DFT results

Crystal, Symmetry, Theory, Bulk modulus [GPa]
NaCrO2, P63/mmc, r2SCAN+U, 135